Simulation summary

- NbWTe5 (P21/m): r²SCAN+rVV10 atomic volume 27.6 A^3/atom
- HfSbTe4 (#164), C2/m ordering, 0% unlike pairs: r²SCAN+D3(BJ) atomic volume 32.0 A^3/atom